First-principles data

At the r²SCAN, against HSE06's band edges level, Fe replacing Ga in hexagonal gallium(III) sulfide [P61] shows an acceptor transition level relative to the valence band maximum of 1.47 eV and a deepest defect transition level, from the nearer of the VBM and CBM of 1.46 eV.
At the r²SCAN+rVV10, with faces that a learned potential relaxed and DFT didn't level, α-bismuth ferrite shows a nanoparticle formation energy ΔEf at a size of 5 nm, using slab models relaxed only with a machine-learned interatomic potential of -1.442 eV/atom.
At the an independent-particle absorption spectrum (r²SCAN, shifted to HSE06's gap) level, MgSb2O6 [P42/mnm] (gap: HSE06, wavelength: 589, thickness: 500) shows a calculated absorption onset offset E_onset − Eg of 0.78 eV, a refractive index at a wavelength of 589 nm of 1.91 and a birefringence (λ = 589 nm) of 0.078. When it is measured, the refractive index is 1.885 (bystromite, at 589 nm).
At the r²SCAN+rVV10 level, KCuPtSe5 [P21/m] shows a ΔEf of -0.47 eV/atom.
At the r²SCAN+rVV10 level, La2N [R-3m] shows a maximum local magnetic moment of 0.09 μB, a μ0M of 0.11 T and a magnitude of the spin polarisation P at the Fermi energy of 26 %.
According to DFT-r2SCAN, LaZnTl [P63/mmc] has a bulk modulus B of 59 GPa.
According to r²SCAN+rVV10, Tb2PdGe2 [C2/m] has a Wulff shape elongation of 1.1, a flatness of the equilibrium crystal habit of 1.2, a Wulff area ratio A_{hkl}/A_total for the dominant form of 21 %, a mean surface energy of the equilibrium morphology of 1.40 J m⁻², a formation energy at a particle size of 5 nm of -0.808 eV/atom and a sphericity of the Wulff shape of 0.93.
According to RPA, on RPBE's structures, the (0001) facet of Sc2N [R-3m] has a ΔE_ads of CO at the RPA level of -2.37 eV.
At the DFT-r2SCAN level, Pb8In15SbO40 [Cm] shows a magnetic moment of 0.00 Bohr magnetons per atom.
At the r²SCAN+rVV10 level, La3PtSi3 [Imm2] shows a V/N of 23.9 A^3/atom.
According to a hydrogen-like model (on r²SCAN+rVV10's band mass), Mg replacing Ga in ordered In0.125Ga0.875Sb [F-43m] (remark: a hydrogen-like estimate) has an acceptor transition level relative to the valence band maximum of 0.02 eV and a deepest defect transition level, from the nearer of the VBM and CBM of 0.02 eV.
At the a search for surface states (r²SCAN) level, high-temperature barium metasilicate shows a calculated extent of occupied surface states into the band gap of 0.34 eV.
According to the study of adsorption in the RPA (on RPBE's orbitals and structures), the (110) facet of Mg3Rh4Sn [Im-3m] (sites: 2) has a RPA energy of CO bound to a single surface atom minus that at its lowest-energy other site of -0.28 eV.
At the r²SCAN+rVV10 level, the (0001) facet of Ge2As2Se5 [P-3m1] shows an E_vac − E_VBM of 5.25 eV.
According to a hydrogen-like model (on r²SCAN's band mass), a Li interstitial defect in Cu2HgSnSe3S [Cm] (remark: a hydrogen-like estimate) has a donor ionization energy of 0.01 eV and a deepest defect transition level, from the nearer of the VBM and CBM of 0.01 eV.
According to DFT-r2SCAN, SrMg4Ag [Cmcm] has a shear modulus of 15 GPa and a Young's modulus (Y) of 40 GPa.